Calculated properties

## Si(100)-(2×1), with one H on each dimer atom, reaction RuCpEt(CO)2 → Ru(C5H5)(CO)2* + Et* (opening one of the surface's Si-Si bonds; RuCpEt(CO)2 = dicarbonyl(cyclopentadienyl)(ethyl)ruthenium), 1.18 nm² cell
rev-vdW-DF2//r2SCAN+rVV10 results
remark: r2SCAN+rVV10 missed its lab check on barriers
Ea from the adsorbed state: 2.04 eV
transition-state energy relative to the separated reactants: 1.56 eV

## α-cristobalite SiO2(101) with 4.9 single silanols per nm², etch step (*CH2)(*O)2SiF + HF(g) + H2O(g) → (*O)2SiF2 + *CH3 + H2O(g) (HF breaking the Si-C back bond, with H2O as the proton's relay; CH2 in place of one of the site's O neighbours), 1.63 nm² cell
rev-vdW-DF2//r2SCAN+rVV10 results
remark: r2SCAN+rVV10 missed its lab check on barriers
intrinsic activation energy (relative to the adsorbed reactant): 2.24 eV
transition-state energy relative to the separated reactants: 1.00 eV
reverse barrier height referenced to the adsorbed products: 1.81 eV